According to PBE, Pd3PtGe2Si2 (space group Pm) (-0.5% uniaxial strain along [100]) has a DOS within ~0.2 eV of EF of 0.279 states/eV per atom. At the PBE level, fcc Au (+1.6% biaxial strain in the (001) plane, other dimensions held) shows a DOS within ~0.2 eV of EF of 0.288 states/eV per atom and an average band velocity magnitude at EF of 13.31 10⁵ m/s.